Calculated properties

revTPSS run on Mo2Zr Laves phase, substitutional tantalum on the zirconium site, substituted fraction x = 1/8 finished: D(E) averaged from about 0.4 eV below to about 0.4 eV above E_F = 0.609 states/eV per atom
CHGNet 0.3.0 (machine-learned potential) run on AlB2N3 in Cc, (010) surface, 8.0 Å film finished: γ_surf = 1.20 J/m2
DFT (PBE) run on TaMoCo6 in P4/mmm, neutral Mo vacancy, 32-atom cell finished: mean outward displacement of first-shell atoms from the defect site = -0.060 Å, greatest distance moved by any host atom = 0.064 Å
DFT (PBEsol) run on orthorhombic NiGe in Pnma, (100) surface, 13.3 Å film finished: γ_surf = 2.06 J/m2
rev-vdW-DF2 run on Ge8S4TeSe3 in Cm finished: theoretical density = 4.860 g/cc, mean NN distance = 2.518 Å, a-axis lattice constant = 8.804 Å, cell parameter along the b axis = 7.660 Å, lattice parameter c = 10.88 Å, β (conventional cell) = 90.01 degrees
DFT (PBEsol) run on (11-20)-oriented wurtzite magnesium oxide surface, 6.6 Å thick finished: γ_surf = 1.46 J/m2 [experiment: MgO (Fm-3m): surface energy = 1.2 J/m² (298 K)]
DFT (LDA) run on SrFe2As2 in I4/mmm, (101) surface, 3.8 Å film (remark: doubtful: it includes the strain energy of another functional's geometry) finished: γ_surf = 1.43 J/m2
hybrid DFT (HSE06) run on MoS2Te2W in P3m1, substitutional iron on the tungsten site, substituted fraction x = 1/4 finished: calculated energy gap between occupied and unoccupied states = 0.156 eV, total spin magnetic moment of the cell = 2 μ_B, max. atomic spin moment m_s = 3.140 μ_B
DFT (PBEsol) run on La2O5Re in P4/n, neutral lithium interstitial, supercell size: 32 atoms (remark: doubtful) finished: total spin magnetic moment of the cell = 0.001 μ_B, max. atomic spin moment m_s = 0.001 μ_B
DFT (r2SCAN) run on CNTiZr in P4/mmm, substitutional molybdenum on the titanium site, substituted fraction x = 1/8 finished: D(E) averaged from about 0.4 eV below to about 0.4 eV above E_F = 0.323 states/eV per atom
PBEsol+D3(BJ) run on Ga3InSe4 in P21/m, isolated sheet, N = 2 layers finished: E_vac − E_VBM = 5.39 eV
DFT (PBE) run on LuO8ScTa2 in P2, substitutional iridium on the tantalum site (site 1 of 2), substituted fraction x = 1/4 finished: calculated largest E_g near the Fermi energy = 1.998 eV, calculated energy gap between occupied and unoccupied states = 0.000 eV
PET-OMat-S (machine-learned potential) run on (110)-oriented 3C-silicon carbide surface in F-43m, 6.2 Å layer with hydrogen surface passivation finished: surface formation energy with respect to the bulk and H2 molecules = -0.190 J/m2
revTPSS run on (11-20)-oriented Cd2S3Se2Zn3 surface in R3m, 6.0 Å thick (remark: doubtful: it includes the strain energy of another functional's geometry) finished: γ_surf = 0.34 J/m2
DFT (PBEsol) run on (11-20)-oriented AlIn2P2Sb surface in P-3m1, 5.7 Å thick finished: E_vac − E_F = 4.43 eV
DFT (LDA) run on (11-20)-oriented HfN2V surface in P-6m2, 3.6 Å thick finished: net magnetization = 0.33 μB per atom
MACE-MPA-0 (machine-learned potential) run on O3RuTi in R3c finished: volume = 10.4 Å3/atom
DFT (LDA) run on (110)-oriented rock-salt strontium oxide surface, 9.0 Å thick finished: γ_surf = 1.43 J/m2
DFT (PBE) run on HfN3Zr2 in P-3m1, neutral vacant nitrogen site (site 3 of 3), supercell size: 36 atoms finished: D(E) averaged from about 0.4 eV below to about 0.4 eV above E_F = 0.324 states/eV per atom
PET-OMat-S (machine-learned potential) run on Mo3P5TaW in P3m1 finished: formation energy from the elements = -0.66 eV per atom
DFT (PBE) run on rhombohedral LaGaO3 in R-3c, (11-20) surface, 11.2 Å film finished: γ_surf = 0.89 J/m2
DFT (PBE) run on (10-10)-oriented wurtzite indium phosphide surface, 3.6 Å thick finished: γ_surf = 0.40 J/m2 [experiment: InP (F-43m): surface energy = 0.86 J/m² (single crystal, (110) face, indentation bend fracture)]
DFT (PBE) run on gallium antimonide finished: a-axis lattice constant = 6.215 Å, theoretical density = 5.297 g/cc, mean NN distance = 2.691 Å, average distance from Sb to its 4 nearest neighbors = 2.691 Å [experiment: a = 6.094 Å (300 K), density = 5.613 g/cm³ (zincblende)]
RPBE run on BiGaInSb in R3m, neutral vacant antimony site, supercell size: 28 atoms finished: D(E) averaged from about 0.4 eV below to about 0.4 eV above E_F = 0.350 states/eV per atom